{"compound": "SbF3", "space_group": "Pnma", "method": "r²SCAN+rVV10", "5s orbital population per Sb atom (occupied states)": 1.7, "barycentre of the filled part of the Sb 5s band referenced to the valence band edge E_v [eV]": -4.62, "5p orbital population per Sb atom (occupied states)": 1.1, "barycentre of the filled part of the Sb 5p band referenced to the valence band edge E_v [eV]": -3.52, "2p orbital population per F atom (occupied states)": 5.6, "barycentre of the filled part of the F 2p band referenced to the valence band edge E_v [eV]": -3.15}
{"compound": "Ba2FeO5Y", "space_group": "Cmc21", "method": "r²SCAN+U", "energy above the convex hull [meV/atom]": 74, "ρ [g cm⁻³]": 5.55}